DFT results

Boltzmann equation in r2SCAN, with Zn's mass set to 114.8 predicts that kesterite Cu₂ZnSiSe₄ (temperature: 300, mass of: Zn, mass: 114.8) has a coherence fraction κ_C/(κ_P + κ_C) at 300 K from r2SCAN BTE calculations with one element's mass modified of 2.47 %, a four-phonon contribution to the total scattering rate of heat-carrying phonons at 300 K with one element's mass modified (BTE, r2SCAN) of 12.4 %, a mean free path above which phonons carry half of the heat at 300 K (Boltzmann transport equation, r²SCAN, altered mass for one element) of 178.8 nm, an a-axis lattice thermal conductivity κ_lat at 300 K with mass substitution on one element (r2SCAN, phonon BTE) of 4.73 W/m-K, a κ_l,b (300 K, BTE, r2SCAN, mass substitution on one element) of 4.73 W/m-K and a lattice thermal conductivity along the c axis at 300 K (BTE, r2SCAN, one element's mass modified) of 4.84 W/m-K. DFT-HSE06 gives hexagonal RbNaNb₂Se₄ [P6₃/mmc, hexagonal] (carriers: electrons) a HSE06 conduction-band effective mass in the heavy-mass direction of 0.99 mₑ, an assured conduction-band density of states effective mass at the HSE06 level of 1.78 mₑ, a HSE06 Fermi surface complexity factor for electrons of 8.9, an assured Fermi surface complexity factor for electrons from HSE06 of 7.1 and a limited electron density-of-states effective mass (HSE06) of 1.78 mₑ.